Computed values

rutile TiO2 (P42/mnm), Os on Ti's site, charge -1, spin 1/2, about C2h symmetry, nucleus: Ti with 6 O at 1.87 to 2.05 Å, 2.84 Å from the atom with the most spin, mean of 2 alike
functional: r²SCAN on HSE06 geometries
remark: hardly checked against measurements for such a metal; in a test radical the isotropic part was over 25% off the all-electron value
A$_{iso}$(⁴⁷Ti): -0.33 MHz
axial component of the ⁴⁷Ti hyperfine tensor, (A∥ − a$_{iso}$)/2: -0.29 MHz

antiferrodistortive strontium titanium oxide, Pd$_\text{Ti}$ center, charge -2, spin 1, about Ci symmetry, nucleus: Ti with 6 O at 1.80 to 2.02 Å, 3.9 Å from the atom with the most spin, mean of 4 alike
functional: r²SCAN on HSE06 geometries
remark: hardly checked against measurements for such a metal; much of the isotropic part may be the PAW potential's error; some of the distortion may be the host's own; the orbital term is left out, and may be large; in a test radical the isotropic part was over 25% off the all-electron value
A$_{iso}$(⁴⁷Ti): -4.37 MHz

hafnium dioxide (HfO$_{2}$) (Pca2$_{1}$), H$_\text{i}$-Ti$_\text{Hf}$ associate, charge 0, spin 1/2, about C1 symmetry, nucleus: Ti with 7 O at 2.08 to 2.34 Å and 1 H at 2.30 Å, part of the defect and with the most spin
functional: HSE06
remark: transition-metal guests' couplings missed their lab check; much of the isotropic part may be the PAW potential's error; the electron may be partly the host's own; the orbital term is left out, and may be large
A$_{iso}$(⁴⁷Ti): 45.3 MHz